[rev-vdW-DF2] cyclic CH(CH₃)CH₂CH₂CH₂CH₂ adsorbed on the Si-terminated HfSi(210) surface (lattice parameters b < c < a) (remark: this method missed its lab check on binding energies): G_ads (harmonic), 10 Pa, 200 °C = 0.57 eV, G_ads (harmonic), 10 Pa, 300 °C = 0.83 eV, G_ads (harmonic), 10 Pa, 400 °C = 1.08 eV
[r2SCAN with a full core hole] amorphous ternary oxide containing indium and gallium in a mole ratio of 1 to 2, O atom (neighbours Ga at 1.91 Å (which has 5 O), In at 2.14 Å (5 O), In at 2.16 Å (5 O)), quenched sample no. 5, free of defects, convolved with a 1 eV broadening function, energies calibrated on the observed peak of ZnO (remark: such values missed their lab check; a learned potential made the glass): oxygen K-edge photoabsorption onset (defined by σ reaching 0.25 Mb) = 531.60 eV, intensity-weighted mean energy of the O K-edge absorption (528–548 eV) = 538.23 eV, X-ray absorption peak energy E_p (O K edge, 1st of 2 peaks) = 533.2 eV, O K-edge absorption peak energy (2nd of 2 peaks) = 536.0 eV
[r2SCAN+rVV10//rev-vdW-DF2] (CH₃)₃CNH₂* → CH₃C(CH₂)(CH₃)NH₂* + H* on Ru(0001) precovered with 5.9 Cl/nm², A = 1.02 nm² (remark: the same calculation in rev-vdW-DF2 missed its lab check on clean surfaces' barriers; any barrier to entering the layer is left out): TS energy vs. gas-phase reactant = -0.57 eV
[PBEsol on rescaled r2SCAN geometries] Cu2Al3 (P-3m1), free-standing 0.5 nm thick (0001) film, 5 atomic layers, both faces Al-terminated and cut 0.95 Å above the next Cu layer (remark: this method missed its lab check on elements' work functions): electron work function = 4.36 eV
[DFT (PBEsol)] t-phase Hf₀.₅Zr₀.₅O₂ (space group P42/nmc) with 6.25 cation% Ca and 12.5 cation% Ta, zero stress, one Hf₁₃Zr₁₃Ta₄Ca₂O₆₄ special quasirandom structure (SQS) (remark: the same calculation in r2SCAN+rVV10 missed its lab check; the tetragonal cell is distorted, and is tetragonal only on average; linear only in small fields): mean static k value at fixed strain = 35.3, smallest eigenvalue of the static ε_r tensor at zero strain change = 19.3, intermediate principal static κ at fixed strain = 39.3, highest principal static relative permittivity at constant strain = 47.2
[RPBE ΔSCF on r2SCAN+rVV10 geometries] fully NH-covered TiN(111), with NH on the N sites that continue the bulk lattice, C atom (in C2H6In; bonded to 3 H and In; one of 2 alike) of the adsorbed product of the step N-H* + InMe3 → N-InMe2* + CH4, adsorbate coverage of 1.08 per nm² (remark: its lab check passed, but had no case like this; an idealized termination; the product may have lower forms; the hole is probably overscreened in this small cell): C 1s BE (vs. E_F, one-point calibration to experiment) = 284.50 eV
[hybrid DFT (HSE06)] monoclinic HfO₂, complex formed by an oxygen monovacancy and strontium substituting for hafnium (V_O–Sr_Hf), at the O site with 3 Hf neighbors (average distance 2.08 Å), spin moment 0 μB in the +2 charge state and 1 μB in the +1 charge state, with the +1 charge state in a metastable structure (remark: one charge is never the lowest (negative U); the carrier changes its orbital on the way; such barriers missed their lab check, and real ones can be far lower): Marcus activation energy for electron capture by the defect in charge state +2 = 0.07 eV
[DFT (r2SCAN)] C substituting for O near the a-SiO₂/a-InGaZnO₄ interface, d_int = 5.4 Å (in a-InGaZnO₄, from interface #1) (remark: one site in one model; shallow levels aren't counted; includes a wider rearrangement of the stack; a lower state of another sort isn't counted; its depth differs with its charge): stable charge state q at E_F = E_V (amorphous InGaZnO₄) = 6 e, defect charge state with the Fermi level at the conduction band edge of amorphous InGaZnO₄ = 4 e
[PBE0-D3(BJ)/SMD//B3LYP-D4] acid hydrolysis of the Si–C bond in the low-k organosilicate cluster model Si(OH)₃-CH₃ by aqueous H₃O⁺, without additional explicit water molecules, etchant 1 mol L⁻¹, direct path (no adduct) (remark: this method missed its lab check; with so few waters the separated reactants lie too high, so the etchant seems too reactive): ΔG‡ of the first step (H transfer) measured from the separated reactants at 25 °C = 111.5 kJ/mol, Gibbs energy of the uncleaved intermediate referenced to infinitely separated reactants at 25 °C = 95.5 kJ/mol, Gibbs energy of the second transition state relative to the separated reactants (Si-O forms and Si-C breaks, 25 °C) = 113.8 kJ/mol, Gibbs free energy change from the separated reactants to the product complex at 25 °C = -36.1 kJ/mol
[r2SCAN on HSE06 geometries] w-AlN, complex formed by zinc substituting for aluminum and gallium substituting for aluminum (Zn_Al–Ga_Al), charge +1, spin 1, about Cs symmetry, nucleus: Ga with 4 N at 1.92 to 1.98 Å, part of the defect, 4.93 Å from the atom with the most spin: C_Q(⁶⁹Ga) = 18.0 MHz, spin-up minus spin-down electron count in the atom's Voronoi cell = -0.001 electrons
[hybrid DFT (HSE06)] substitutional nitrogen impurity (N_O) in amorphous In-Ga-Zn-O of composition In:Ga:Zn = 4:1:1, O site, first coordination shell in the undefected structure: 3 In at 2.04, 2.09, 2.12 Å (remark: a learned potential made the glass; not checked against measurements, and a related check on crystals missed; a single hole may be bound too weakly; one site in one model): effective Hubbard correlation energy U of the defect = 0.13 eV
[DFT (r2SCAN)] Mn at the Σ13 (510)[001] symmetric tilt grain boundary in bcc Mo, one solute atom per 0.76 nm² (remark: only its sign was checked against measurements): Rice-Wang change in cleavage work per impurity atom (negative when embrittling), impurity at its minimum-energy site on either cleaved surface = -0.98 eV, areal change in separation energy caused by the solute, for the most favorable site on either fracture surface = -0.21 J m⁻²
[RPBE//r2SCAN+rVV10] HF-exposed α-quartz SiO₂(0001), 9.7 F nm⁻², with 4.2 HF nm⁻² adsorbed, reaction HF(g) → HF(surface, split or whole), cell area 1.44 nm² (remark: not checked against measurements; a rebuilt layer, which a real surface needn't reach): mean energy of reaction for building up this coverage from zero = -0.34 eV, mean reaction energy between 2.8 nm⁻² and this coverage = -0.37 eV
[ωB97X-D3(BJ)] gas-phase protolysis SiH(N(CH3)2)3 + HBr → SiBr(N(CH3)2)3 + H2: d(Si-H) for the reacting bond of reactant 1 = 1.49 Å, Mayer bond index for the Si-H bond that reacts in the first reactant = 0.97, Hirshfeld charge of Si in the first reactant = 0.41 e, d(H–Br) of the reacting bond in the second reactant = 1.42 Å, H-Br Mayer BO (reacting bond, reactant 2) = 0.99
[rev-vdW-DF2] formation of NiCl* and Cl* from NiCl₂* on the Al/Ni-terminated NiAl(110) slab with C₂H₅ preadsorbed at a surface density of 5.3 nm⁻², A = 0.94 nm² (remark: this method missed its lab check on clean surfaces' barriers; an adsorbed state may be short-lived; the layer rearranges into a lower form than its reference; the layer has a lower arrangement that the search missed; the saddle has no imaginary mode on a rigid slab; counts from the reactant's rearranged layer; the top may be too high, as its layer is in a higher form than the reactant's): E_a of the reverse step, with the products adsorbed apart as the reference = 1.04 eV
[hybrid DFT (HSE06)] 4H-SiC, complex formed by an oxygen interstitial defect and a silicon monovacancy (Oᵢ–V_Si), Si(h) site, total magnetization 0 μ_B (q = 0) and 1 μ_B (q = -1) (remark: the same atoms are lower as another defect; the spin is unsure; may be a broken-symmetry spin state; such energies were too low in their lab check): vertical photoluminescence energy for electron capture at charge 0 = 0.74 eV, vertical photoionisation energy for electron release from charge state -1 = 1.69 eV, E_em^vert (h⁺ capture, initial q = -1) = 1.45 eV, E_opt (vertical), hole photoionization to the valence band from charge 0 = 2.40 eV
[r2SCAN on HSE06 geometries] cassiterite (SnO₂), complex formed by gallium substituting for tin and gallium substituting for tin (Ga_Sn–Ga_Sn), charge -1, spin 1/2, about Cs symmetry, nucleus: Ga with 6 O at 1.92 to 2.17 Å, part of the defect, 2.17 Å from the atom with the most spin: C_Q(⁶⁹Ga) = -9.59 MHz, spin-up minus spin-down electron count in the atom's Voronoi cell = -0.007 electrons
[DFT (r2SCAN)] wurtzite GaN (P63mc), Be on Ga's site next to a vacancy of Ga, net spin 3 μB at charge -1 and 2 μB at charge -2, in a metastable form at charge -2 (remark: the spin is unsure; such values missed their lab check): relaxation energy in charge state -1, from the equilibrium geometry of charge state -2 = 0.37 eV, Huang–Rhys factor for lattice relaxation after the charge-state change -2 → -1, evaluated in charge state -1 = 8.6, effective vibrational energy ħΩ of the charge -1 state along the -1/-2 configuration coordinate = 32 meV, relaxation energy in charge state -2, from the equilibrium geometry of charge state -1 = 0.35 eV, Huang–Rhys factor for lattice relaxation after the charge-state change -1 → -2, evaluated in charge state -2 = 7.6, effective vibrational energy ħΩ of the charge -2 state along the -1/-2 configuration coordinate = 34 meV
[binary-encounter-Bethe (BEB) theory on G0W0 levels//ωB97X-D3(BJ)] gaseous SiCl2(SMe2), name: dichloro(dimethyl sulfide)silicon (remark: not checked against measurements): total ionisation cross section σ_ion for 10 eV electrons = 0.431 Å², total ionisation cross section σ_ion for 12 eV electrons = 1.39 Å², total ionisation cross section σ_ion for 15 eV electrons = 4.13 Å², total ionisation cross section σ_ion for 20 eV electrons = 9.09 Å², total ionisation cross section σ_ion for 30 eV electrons = 15.7 Å², total ionisation cross section σ_ion for 50 eV electrons = 20.4 Å²
[optB88-vdW//rev-vdW-DF2] Rh(CH₂CHCH₂)(CO)₂ on CO-precovered Rh(211) (7.5 CO/nm²), A = 1.07 nm² (remark: the same calculation in rev-vdW-DF2 missed its lab check on clean surfaces; the layer rearranges into a higher form than its reference, and a lower one may exist): ΔE_ads (negative for stable adsorption) = -2.40 eV
[PBEsol ΔSCF on r2SCAN geometries] cubic Y2O3 (Ia-3), Bi on Y's site, charge 0, on the Y site with 6 O at 2.28 Å, atom: Y with 6 O at 2.28 to 2.29 Å, 5.3 Å from the defect (remark: such values missed their lab check, which had only other elements): Y 3d XPS chemical shift vs. the equivalent site in the defect-free crystal = -0.03 eV, Y 3d BE shift referenced to the mean over Y sites in the pristine host = 0.05 eV
[PBEsol + Landauer transport] Ta-decorated Σ13 [001](320) symmetrical tilt boundary in fcc copper, replacing Cu, 1.45 solute atoms per nm² (remark: the same calculation in r2SCAN missed its lab check on pure metals' clean boundaries; may not be converged): additional specific resistance due to the solute = 0.302 fΩ m², RA = 0.417 fΩ m², average probability of electron reflection = 32.8 %, area-normalised Landauer conductance, G/A = 0.7850 ×10¹⁵ S/m²
[rev-vdW-DF2] reaction Al(N(CH3)2)2(Cp)* → Al(N(CH3)2)2* + (Cp)* on Al/Cu-terminated θ-CuAl2(101) (remark: this method puts whole depositions too far uphill; the surface itself rearranges): reaction energy with each species adsorbed separately = 0.05 eV
[hybrid DFT (HSE06)] monoclinic ZrO₂, complex formed by titanium substituting for zirconium and gallium substituting for zirconium (Ti_Zr–Ga_Zr), charge 0, spin 1/2, about C1 symmetry, nucleus: O with 1 Ti at 2.08 Å and 3 Zr at 2.19 to 2.38 Å, 2.47 Å from the atom with the most spin (remark: a lower, rearranged state exists): ¹⁷O Fermi contact term = -22.0 MHz, ¹⁷O dipolar hyperfine coupling T (A∥ = a_iso + 2T) = -12.3 MHz, spin-up minus spin-down electron count in the atom's Voronoi cell = 0.070 electrons, integrated s spin density inside the atomic PAW sphere = 0.003 electrons, l = 1 component of the spin population in the atom's PAW sphere = 0.063 electrons